Formula & Space group & Functional & Atomic volume [Å³ per atom] \\
\hline
TaNb6C7 & R-3m & PET-MAD-S 1.6 (machine-learned potential) & 11.3 \\